Simulation summary

DD-PBE0 on HSE06 geometries predicts that a Fe-for-La substitution (Fe_La) in hexagonal La₂O₃ (space group P3̄m1, trigonal) (charge 0, spin 5/2, about C3v symmetry, nucleus: La with 7 O at 2.37 to 2.77 Å, 3.93 Å from the atom with the most spin, mean of 6 alike) (remark: hardly checked against measurements for such a metal; the isotropic part lacks core polarization) has an isotropic HFCC for lanthanum-139 of 2.90 MHz and an anisotropic ¹³⁹La hyperfine coupling constant b (A∥ = a + 2b) of 0.51 MHz.